Simulation summary

orthorhombic Ni₉Sn in Cmmm by r2SCAN => E_f 0.0 eV/atom